Simulation summary

When interstitial hydrogen in amorphous indium magnesium oxide (In:Mg = 5:1) (mean over samples, EF = Ec, versus ½H2) is calculated with DD-PBE0 (remark: a learned potential made the glass; not checked against measurements), the formation energy at the most stable site in charge state +1 is -1.14 eV and the formation energy E_f at the most favorable site for charge -1, with the -1 state restricted to the hydride is 0.80 eV.